Simulation summary

BaAs3 [C2/m], uniaxially strained by +1% along [001] / r²SCAN / electronic density of states near the Fermi level (within about 0.2 eV) 0.058 states/eV per atom / E(ε) − E(0) 0.377 meV atom⁻¹ / σ_uniaxial (tensile > 0) 0.470 GPa
PuFe3B2 [P6/mmm] / PBEsol+SOC (remark: doubtful) / electronic density of states near the Fermi level (within about 0.2 eV) 1.546 states/eV per atom / maximum local spin moment 0.014 Bohr magnetons
LaFeSi3 [I4mm], uniaxially strained by -1.5% along [110] / HSE / electronic density of states near the Fermi level (within about 0.2 eV) 0.312 states/eV per atom
LaIn2 [P6/mmm], fixed GdIn2 cell / r²SCAN / electronic density of states near the Fermi level (within about 0.2 eV) 0.580 states/eV per atom / Fermi-surface average of v_F 4.867 10⁵ m/s
Ge2Te3 [P-31m], +1% uniaxial strain along [0001] / r²SCAN+rVV10 / electronic density of states near the Fermi level (within about 0.2 eV) 0.363 states/eV per atom / E(ε) − E(0) 0.228 meV atom⁻¹ / σ_uniaxial (tensile > 0) 0.268 GPa
AlB2-type HfB2 / WC / electronic density of states near the Fermi level (within about 0.2 eV) 0.093 states/eV per atom
Zr3Ga2 [P4/mbm] / GGA-PBEsol / electronic density of states near the Fermi level (within about 0.2 eV) 1.080 states/eV per atom
As2Te5 [C2/m] / vdW-DF2 / electronic density of states near the Fermi level (within about 0.2 eV) 0.101 states/eV per atom
Nb3W2Mo3 [Immm], +2% equibiaxial strain in (001), other strain components zero / r²SCAN / electronic density of states near the Fermi level (within about 0.2 eV) 0.468 states/eV per atom / mean in-plane normal stress in the tension-positive convention 10.12 GPa
ZrMoSi [P-62m] / AM05 / electronic density of states near the Fermi level (within about 0.2 eV) 1.079 states/eV per atom
Nb2Pd3Pt3 [Pmmm] / r²SCAN / electronic density of states near the Fermi level (within about 0.2 eV) 0.438 states/eV per atom
TaNbIr6 [P-6m2] / HSE / electronic density of states near the Fermi level (within about 0.2 eV) 0.243 states/eV per atom
HfTaV2O6 [R3], at 5 GPa / r²SCAN / electronic density of states near the Fermi level (within about 0.2 eV) 0.332 states/eV per atom / spin polarisation in the vicinity of the Fermi level 98.65 % / maximum local spin moment 2.374 Bohr magnetons
K2TiN2 [P-3m1], +2.4% equibiaxial strain in (0001) / N12-SX / electronic density of states near the Fermi level (within about 0.2 eV) 0.262 states/eV per atom
Sb2Al2NAs3 [P-4m2] / HSE / electronic density of states near the Fermi level (within about 0.2 eV) 0.326 states/eV per atom
Ru3Ni2Al5 [P2/m] / LDA (VWN) / electronic density of states near the Fermi level (within about 0.2 eV) 0.224 states/eV per atom
La2Pd4Pt2Si [C2/m] / r²SCAN / electronic density of states near the Fermi level (within about 0.2 eV) 0.389 states/eV per atom
Ti2S [P63/mmc], on the lattice of Hf2S / r²SCAN-L / electronic density of states near the Fermi level (within about 0.2 eV) 1.031 states/eV per atom
FeMn3Ni3 [R3m], uniaxially strained by -0.8% along [0001] / r²SCAN / electronic density of states near the Fermi level (within about 0.2 eV) 1.446 states/eV per atom / E(ε) − E(0) 0.879 meV atom⁻¹ / σ_uniaxial (tensile > 0) -3.708 GPa
WCu2Zn [P4/mmm] / HSE12 / electronic density of states near the Fermi level (within about 0.2 eV) 0.279 states/eV per atom / Voigt–Reuss–Hill shear modulus 77.35 GPa / Young's modulus E in the Hill approximation 201.1 GPa / elastic constant C11 336.1 GPa / elastic constant C12 81.90 GPa / elastic constant C13 124.9 GPa
Co3CuAg4 [P3m1] / HSE / electronic density of states near the Fermi level (within about 0.2 eV) 0.284 states/eV per atom / spin polarisation in the vicinity of the Fermi level -24.00 % / maximum local spin moment 2.244 Bohr magnetons
Bi4S2SeTe3 [Imm2] / r²SCAN / electronic density of states near the Fermi level (within about 0.2 eV) 0.367 states/eV per atom
Co3BSn [Pm-3m] / r²SCAN / electronic density of states near the Fermi level (within about 0.2 eV) 0.681 states/eV per atom
Sc3NiZn2 [P4/mmm] / GGA-PBEsol / electronic density of states near the Fermi level (within about 0.2 eV) 0.751 states/eV per atom